## clean (110)-oriented NiAl surface, surface Ni atom (bonded to 6 Al and 4 Ni, and to O of the adsorbate; 0.2 Å below the adsorbate-free surface's top heavy atom) beside reacted O3 (split into 3 × O (on Al and Ni)), coverage 1.08 per nm²
r2SCAN+rVV10 results
remark: other products may be lower
shortest bond length Ni-Al: 2.36 Å
longest bond length Ni-Al: 2.76 Å
shortest bond length Ni-Ni: 2.62 Å
longest bond length Ni-Ni: 2.97 Å
bond length Ni-O (to the adsorbate): 1.94 Å